{"formula": "product complex of the gas-phase silylation Ta(N(CH3)2)5 + SiH4 → Ta(N(CH3)2)4(SiH3) + HN(CH3)2", "case": "singlet state", "xc": "ωB97X-D3(BJ)", "entropy at 298 K and 1 bar relative to the separated reactants [J/(mol K)]": -157.4, "total Hirshfeld charge on the first reactant's atoms [e]": 0.14}
{"formula": "reactant complex of the gas-phase reaction Si(CH3)2(N(CH3)2)2 + SiH3OH → Si(CH3)2(OSiH3)(N(CH3)2) + HN(CH3)2", "case": "singlet; second reactant: a molecular model of a lone silanol, in its smallest model; surface modeled: silica", "xc": "ωB97X-D3(BJ)", "entropy at 298 K and 1 bar relative to the separated reactants [J/(mol K)]": -161.6, "total Hirshfeld charge on the first reactant's atoms [e]": 0.15}
{"formula": "post-reactive complex for Rh(CH₂CHCH₂)₃ + Si₂H₆ → Rh(CH₂CHCH₂)₂(SiH₃) + SiH₃CH₂CHCH₂ (silylation, gas phase)", "case": "singlet state", "xc": "ωB97X-D3(BJ)", "entropy at 298 K and 1 bar relative to the separated reactants [J/(mol K)]": -179.3, "C-Si distance (shorter additional bond between the two reactants) [Å]": 2.76, "C-Si Mayer bond order (shorter additional bond between the two reactants)": 0.15, "C-Si distance (longer additional bond between the two reactants) [Å]": 2.86, "C-Si Mayer bond order (longer additional bond between the two reactants)": 0.12, "total Hirshfeld charge on the first reactant's atoms [e]": 0.11}
{"formula": "reactant adduct of the vapor-phase abstraction step WO₂Cl₂ + H → WO₂Cl + HCl", "case": "multiplicity: doublet", "xc": "ωB97X-D3(BJ)", "entropy at 298 K and 1 bar relative to the separated reactants [J/(mol K)]": -63.4, "total Hirshfeld charge on the first reactant's atoms [e]": -0.03, "net spin population on the first reactant's atoms": 0.06}
{"formula": "ligand-exchange intermediate for MoOCl₄(g) + AlI₃(g) → MoOCl₃I(g) + AlClI₂(g)", "case": "S = 0, new bonds formed and old bonds not yet broken", "xc": "ωB97X-D3(BJ)", "entropy at 298 K and 1 bar relative to the separated reactants [J/(mol K)]": -170.0, "total Hirshfeld charge on the first reactant's atoms [e]": 0.19}
{"formula": "intermediate of the gas-phase ligand exchange Ni(acac)2 + AlH3 → NiH(acac) + AlH2(acac)", "case": "triplet, with both the old and the new bonds; acac: acetylacetonate", "xc": "ωB97X-D3(BJ)", "remark": "a ground state's spin is unsure", "entropy at 298 K and 1 bar relative to the separated reactants [J/(mol K)]": -156.1}
{"formula": "intermediate of the gas-phase ligand exchange Cu(iPr-amd) + Al(CH3)3 → Cu(CH3) + Al(iPr-amd)(CH3)2", "case": "singlet, with both the old and the new bonds; iPr-amd: N,N'-diisopropylacetamidinate", "xc": "ωB97X-D3(BJ)", "entropy at 298 K and 1 bar relative to the separated reactants [J/(mol K)]": -212.4, "Cu-Al distance (additional bond between the two reactants) [Å]": 2.38, "Cu-Al Mayer bond order (additional bond between the two reactants)": 0.29, "total Hirshfeld charge on the first reactant's atoms [e]": 0.28}
{"formula": "product complex of the gas-phase protolysis Ni(CH2CHCH2)Cp + CH3OH → Ni(CH3O)Cp + CH3CHCH2", "case": "singlet state", "xc": "ωB97X-D3(BJ)", "entropy at 298 K and 1 bar relative to the separated reactants [J/(mol K)]": -161.2, "total Hirshfeld charge on the first reactant's atoms [e]": 0.24}
{"formula": "reactant complex of the gas-phase abstraction Pt(MeCp)(CH3)3 + CH3 → Pt(cyclo[C(CH2)CHCHCHCH])(CH3)3 + CH4", "case": "multiplicity: doublet", "xc": "ωB97X-D3(BJ)", "entropy at 298 K and 1 bar relative to the separated reactants [J/(mol K)]": -107.8, "total Hirshfeld charge on the first reactant's atoms [e]": -0.01, "net spin population on the first reactant's atoms": 0.03}
{"formula": "ligand-exchange intermediate for WCl₆(g) + BH₃(g) → WHCl₅(g) + BH₂Cl(g)", "case": "S = 0, new bonds formed and old bonds not yet broken", "xc": "ωB97X-D3(BJ)", "entropy at 298 K and 1 bar relative to the separated reactants [J/(mol K)]": -139.0, "W-B distance (additional bond between the two reactants) [Å]": 2.72, "W-B Mayer bond order (additional bond between the two reactants)": 0.20, "total Hirshfeld charge on the first reactant's atoms [e]": 0.13}
{"formula": "reactant complex of the gas-phase reaction Ru(chd)(CO)2 + Si(OOH)(OSiH3)3 → RuH(OOSi(OSiH3)3)(chd)(CO)2", "case": "singlet; second reactant: a molecular model of a hydroperoxide; surface modeled: silica; chd: 1,3-cyclohexadiene", "xc": "ωB97X-D3(BJ)", "entropy at 298 K and 1 bar relative to the separated reactants [J/(mol K)]": -219.1, "Ru-Si distance (additional bond between the two reactants) [Å]": 2.38, "Ru-Si Mayer bond order (additional bond between the two reactants)": 0.74, "Ru-H distance (additional bond between the two reactants) [Å]": 1.64, "Ru-H Mayer bond order (additional bond between the two reactants)": 0.57, "total Hirshfeld charge on the first reactant's atoms [e]": 0.21}
{"formula": "an intermediate of the gas-phase ligand exchange Ru(dmpd)2 + Al(CH3)3 → Ru(dmpd)(CH3) + Al(dmpd)(CH3)2", "case": "singlet, with both the old and the new bonds; dmpd: 2,4-dimethylpentadienyl", "xc": "ωB97X-D3(BJ)", "entropy at 298 K and 1 bar relative to the separated reactants [J/(mol K)]": -197.1, "Ru-Al distance (additional bond between the two reactants) [Å]": 2.51, "Ru-Al Mayer bond order (additional bond between the two reactants)": 0.35, "total Hirshfeld charge on the first reactant's atoms [e]": 0.18}